Q: What does HSE give for a randomly mixed alloy of Sr0.7Ba2.3V2O8 (space group R-3m)?
A: The calculated band gap including spin-orbit coupling is 5.34 eV, the calculated minimum direct energy gap is 5.58 eV and the calculated bandgap bowing coefficient b is 0.06 eV.

Task: estimate the r²SCAN result for a (20-1) slab of Sc3Zr2Co2 (space group C2/m) (Zr termination above Sc).
Answer: isotropic part of the surface stress tensor (positive for tension) -0.3 N/m

Q: What does PBE0 give for Al on Y's site next to Zr on Y's site in cubic Y2O3 (space group Ia-3)?
A: The binding energy for (Al_{Y}–Zr_{Y})•• from Al_{Y}• + Zr_{Y}• (isolated defects minus complex) is -0.02 eV, the binding energy for (Al_{Y}–Zr_{Y})• from Al_{Y}× + Zr_{Y}• (isolated defects minus complex) is 0.18 eV, the binding energy for (Al_{Y}–Zr_{Y})× from Al_{Y}× + Zr_{Y}× (isolated defects minus complex) is 0.28 eV and the binding energy for (Al_{Y}–Zr_{Y})′ from Al_{Y}′ + Zr_{Y}× (isolated defects minus complex) is 0.26 eV.

Q: What does r2SCAN+rVV10 with HSE06 band edges give for a N dopant on a Se site (N_{Se}) in BaB2Se4 (space group Cc) (site 4a at 0.31 0.05 0.79, in the growth that favours it most) (remark: further charges may be stable)?
A: The formation energy with the Fermi level at midgap is 2.11 eV.

Q: What does r²SCAN give for a (211) slab of skutterudite LaRu4As12 (As termination above LaRu2 and, on the other side, As termination above As and As)?
A: The mean surface energy γ is 1.42 J/m² and the average isotropic surface stress (positive = tensile) is 0.4 N/m.

Task: estimate the r2SCAN with HSE06 band edges result for a Tb dopant on a Ca site (Tb_{Ca}) in CaAl4S7 (space group Pmn21).
Answer: spectral width of the emission at room temperature (h⁺ capture, initial q = 0) 0.31 eV

Q: What does r2SCAN+rVV10 with HSE06 band edges give for a Ge vacancy defect (Vac_{Ge}) in InGeS3 (space group P-31m) (in the growth that favours it most) (remark: further charges may be stable)?
A: The E_f(q = +2, EF = E_VBM) is 0.73 eV, the E_f(q = +1, EF = E_VBM) is 1.25 eV, the E_f(q = 0, EF = E_VBM) is 2.03 eV and the E_f(q = -2, EF = E_VBM) is 4.40 eV.

Task: estimate the r²SCAN result for the F–N complex (F_{i}–N_{O}) in monoclinic hafnium oxide (remark: N_O–F_i can rearrange into a lower defect; F_i can rearrange into a lower defect).
Answer: binding energy for (N_{O}–F_{i})′′ from N_{O}′ + F_{i}′ (isolated defects minus complex) -0.12 eV

Task: estimate the r²SCAN result for the (110) surface of Ca2TaN3 (space group Cmc21) (ending in N over CaTaN).
Answer: change in distance of the outermost N atoms from the slab midplane on relaxation -0.02 Å

Task: estimate the HSE result for a (210) slab of ordered Mg0.75Zn0.25O (space group P-43m) (a half-occupied layer of Mg termination above a half-occupied layer of O, Mg (out of MgZn) and 2 O, from the bulk band edges).
Answer: conduction band minimum below the vacuum level 2.08 eV

Task: estimate the r2SCAN+rVV10 result for a (107) slab of Ca4Bi2O (space group I4/mmm) (a half-occupied layer of CaBi2 termination above Ca, from the bulk band edges).
Answer: ionization potential 3.62 eV

Q: What does r²SCAN give for a (001) slab of rutile niobium dioxide (NbO2 termination above NbO2)?
A: The E_surf is 1.40 J/m².

Task: estimate the r²SCAN result for a (011) slab of MnU2N3 (space group Immm) (Mn termination above N).
Answer: work function φ 3.93 eV

Task: estimate the r²SCAN result for a (110) slab of C15 Laves phase CeIr2 (Ir termination above CeIr).
Answer: work function φ 4.45 eV

Task: estimate the r2SCAN+rVV10 with HSE06 band edges result for a P dopant on a Cr site (P_{Cr}) in chromium trioxide (space group Ama2).
Answer: ZPL for capture of a valence-band hole (initial charge state -1) 2.28 eV, relaxation energy for hole capture in charge state -1 0.74 eV, ⟨ħω⟩ (h⁺ capture, initial q = -1) 76 meV, classical energy barrier for hole capture by multiphonon emission at charge -1 0.79 eV, luminescence peak if a centre of charge -1 captures a hole radiatively 1.53 eV and spectral width of the emission at room temperature (h⁺ capture, initial q = -1) 0.59 eV

Q: What does r²SCAN give for Vac_{Ge}-mediated La_{Ge} diffusion in germanium dioxide (rutile, charge state -5) (remark: this method missed its lab check)?
A: The migration energy Em parallel to [0 0 1] is 2.68 eV.

Q: What does r²SCAN give for a (10-11) slab of IrAl3 (space group P63/mmc) (Al termination above 2 Al)?
A: The E_surf is 1.43 J/m².

Q: What does HSE give for a (001) slab of ivsite (Na3(HSO4)(SO4)) (O termination above Na (out of NaO), O (out of NaO) and SO, from the bulk band edges)?
A: The ionization potential is 7.46 eV.

Task: estimate the r²SCAN result for a neutral O vacancy in Ba2WO3F4 (space group Cc) (site 4a at 0.37 0.06 0.79, O-rich).
Answer: E_f 5.33 eV

Task: estimate the r²SCAN result for the Al_Zr + Zr_Al antisite pair in Zr3Al2O (space group P4132) (charge: 0).
Answer: formation energy of a close antisite pair 2.97 eV

Q: What does r²SCAN give for a (0001) slab of niggliite (PtSn) (a half-occupied layer of Pt termination above Sn)?
A: The E_surf is 1.73 J/m².

Q: What does r²SCAN give for a randomly mixed alloy of MnIr0.25Rh0.75 (space group Pm-3m)?
A: The mean nearest-neighbour Mn–Ir distance is 2.63 Å and the mean nearest-neighbour Mn–Rh distance is 2.63 Å.

Task: estimate the r2SCAN with HSE06 band edges result for Ag3BiCd2O6 (space group C2/m).
Answer: p-type Fermi-level pinning energy relative to the valence band maximum 0.87 eV and n-type doping limit (E_CBM − EF) -1.54 eV

Q: What does r²SCAN give for a (010) slab of BeB2C2 (space group Pmmn) (Be termination above B4C4, from the bulk band edges)?
A: The conduction band minimum below the vacuum level is 3.26 eV.

Q: What does HSE give for a (100) slab of Ba2CaIn2P4 (space group C2/m) (P termination above In, from the bulk band edges)?
A: The ionization potential is 5.02 eV.

Task: estimate the r²SCAN result for Ru and Tb on each other's sites in Tb2Ru2O7 (space group Fd-3m) (charge: 0).
Answer: formation energy of a close antisite pair 3.33 eV

Q: What does PBE0 give for the Ti–Sc complex (Ti_{Hf}–Sc_{Hf}) in ordered Hf0.5Zr0.5O2 (space group Pc) (an ordered alloy)?
A: The binding energy for (Sc_{Hf}–Ti_{Hf})× from Sc_{Hf}× + Ti_{Hf}× (isolated defects minus complex) is 0.14 eV, the binding energy for (Sc_{Hf}–Ti_{Hf})′ from Sc_{Hf}′ + Ti_{Hf}× (isolated defects minus complex) is 0.08 eV, the binding energy for (Sc_{Hf}–Ti_{Hf})′′ from Sc_{Hf}′ + Ti_{Hf}′ (isolated defects minus complex) is -0.12 eV and the binding energy for (Sc_{Hf}–Ti_{Hf})′′′ from Sc_{Hf}′ + Ti_{Hf}′′ (isolated defects minus complex) is -0.26 eV.

Q: What does r²SCAN give for the Zn–Ca complex (Zn_{Ga}–Ca_{Ga}) in gallium nitride?
A: The binding energy for (Ca_{Ga}–Zn_{Ga})′ from Ca_{Ga}× + Zn_{Ga}′ (isolated defects minus complex) is 0.34 eV and the binding energy for (Ca_{Ga}–Zn_{Ga})′′ from Ca_{Ga}′ + Zn_{Ga}′ (isolated defects minus complex) is -0.47 eV.

Q: What does r²SCAN give for a (110) slab of Pr2TiO5 (space group Pnma) (a half-occupied layer of O termination above Pr, Pr, Ti, 3 O, 3 O, Ti, Pr, Pr, 4 O and Pr, from the bulk band edges) (remark: 4f levels left out)?
A: The ionization potential is 5.83 eV.

Q: What does HSE give for the vacancy–Si complex (Vac_{O}–Si_{Al}) in rhombohedral lanthanum aluminate (space group R-3c)?
A: The binding energy for (Si_{Al}–Vac_{O})••• from Si_{Al}• + Vac_{O}•• (isolated defects minus complex) is -0.07 eV, the binding energy for (Si_{Al}–Vac_{O})•• from Si_{Al}• + Vac_{O}• (isolated defects minus complex) is -0.06 eV and the binding energy for (Si_{Al}–Vac_{O})• from Si_{Al}• + Vac_{O}× (isolated defects minus complex) is 0.16 eV.

Task: estimate the HSE result for a (10-10) slab of hexagonal plutonium trihydride (space group P63/mmc) (a half-occupied layer of H termination above PuH2, from the bulk band edges).
Answer: ionization potential 5.11 eV

Q: What does r2SCAN+rVV10 with HSE06 band edges give for F on Se's site in Ag2In2Se3S (space group C2) (site 2a at 0 0.76 0)?
A: The (+1/0) donor level above the valence band is 1.15 eV and the (+1/0) donor level below the conduction band is 0.01 eV.